Calculated properties

amorphous SiO2 with 4.1 OH per nm², band of the antisymmetric C-H stretch of CH2 bonded to two C (mixed with the antisymmetric C-H stretch of CH2 bonded to C and Si; antisymmetric C-H stretch of CH3 bonded to C; one mode per cell) at the reacting site after the step O-H* + O-Si(nPr)Cl2* → (O)2Si(nPr)Cl* + HCl (earlier: Si(nPr)Cl3 binds at O-H and loses Cl as HCl), 1.5 nm² cell by rev-vdW-DF2 (remark: one small patch, and a learned potential made the glass; the product may have lower forms) → average interatomic distance in the bonds that stretch 1.104 angstrom